DFT results

| Formula | Space group | System | Functional | Remark | Result | experiment |
|---|---|---|---|---|---|---|
| BaCa$_2$MgSe$_4$ | Cmcm | I incorporated on the Se sublattice (next to 2 Mg), x_I = 6.25% | MS1 | - | theoretical widest band gap in the vicinity of the Fermi level 2.393 eV; theoretical energy gap between occupied and unoccupied states 0.000 eV | - |
| rhombohedral indium monoselenide | - | As incorporated on the Se sublattice (site 1 of 2), on 1 of 14 sublattice sites | optB88-vdW | - | theoretical widest band gap in the vicinity of the Fermi level 0.220 eV; theoretical energy gap between occupied and unoccupied states 0.000 eV | undoped InSe (γ, R3m): band gap = 1.25 eV (single crystal, 298 K, PL peak energy, exfoliated multilayer flake about 20 nm thick, photoluminescence) |
| MgSc$_3$Pd$_2$ | - | (110) slab, thickness ~12 Å, Li replacing the outermost Mg atoms | PBEsol | - | work function 3.5 eV | - |
| CaGa$_2$SiN$_4$ | I$\bar{4}$2m | neutral N self-interstitial, periodic cell with 32 atoms | HSE06 | - | theoretical widest band gap in the vicinity of the Fermi level 2.066 eV; theoretical energy gap between occupied and unoccupied states 2.066 eV; net μ$_{spin}$ per cell 1 Bohr magnetons; maximum spin magnetic moment on a single atom 0.338 Bohr magnetons | - |
| Co3Ga | I4/mmm | - | MGGAC | - | net spin moment 1.2 Bohr magnetons per atom | - |
| RuPtZnAl | F$\bar{4}$3m | (110) surface, 8.5 Å thin film | rev-vdW-DF2 | doubtful: it includes the strain energy of another functional's geometry | surface energy per unit area 2.1 J/m2 | - |
| β-PbO2 | P42/mnm | - | r2SCAN | - | cell length a 4.991 Å; lattice constant c 3.416 Å | a = 4.946, c = 3.379 Å (rutile) |
| ordered MoSe$_{1.5}$Te$_{0.25}$S$_{0.25}$ | P1 | - | r2SCAN+D3(BJ) | - | volume per atom 22 Å³/atom | - |